First-principles data

Crystal  Space group  Theory  max. atomic spin moment m_s [Bohr magnetons]
rhombohedral cobalt chromium oxide CoCrO3  #148  SOGGA  2.548